DFT results

When TiRhPtCu [P-1, No. 2] is calculated with r2SCAN+SOC, the N(E) within ~0.4 eV of E_F is 0.322 states/eV per atom.